- BF7Sn2 in Pnma, no. 62: DFT-r2SCAN high-frequency dielectric constant ε_∞ (r2SCAN) 2.67
- Ga6NbZr in P4/mmm, no. 123, neutral vacant Nb site, μ_Nb at the Nb-rich limit: DFT-r2SCAN energy of formation 2.11 eV
- CuTa in P4/nmm, no. 129: r²SCAN+rVV10 mean formation energy of a set of vacancies 1.37 eV
- CaTi3Bi4 in Fmmm: DFT-r2SCAN volume 24.4 Å3/atom
- As14CdCs4 in P21/c, no. 14: r²SCAN+rVV10 bulk modulus K 15 GPa
- Ba4LaO5 in I4: r²SCAN+rVV10 magnetization M 0.00 μB per atom
- Co8RuGe8Te7 in P1: r²SCANh magnetization M 0.00 μB per atom
- Br4Rb2Sr in Pbam, no. 55: the study of doping limits (r²SCAN+rVV10, against HSE06's band edges) n-type Fermi-level pinning position below the conduction band edge -0.10 eV, p-type pinning level E_pin − E_VBM 0.93 eV
- Co13Fe2 in C2/m, no. 12, (11-1) face: DFT-r2SCAN surface formation energy 2.73 J/m2
- TeO2 in P212121: HSEsol calculated bandgap energy 4.21 eV; vs lab value: TeO2 (α, P41212): optical gap = 3.75 eV
- KP3Si2 in C2/c, no. 15, Al on the Si site: r²SCAN, against HSE06's band edges donor depth below E_c 1.36 eV, acceptor ionization energy ΔE_A from the valence band edge 0.33 eV, deepest defect transition level, from the nearer of the VBM and CBM 0.33 eV
- MnO4Sc2 in Fd-3m, no. 227: a search for hops corrected in HSE06 (with a learned potential, which alone relaxed some or all structures) copper interstitial migration energy along the most favorable pathway (HSE06) 0.442 eV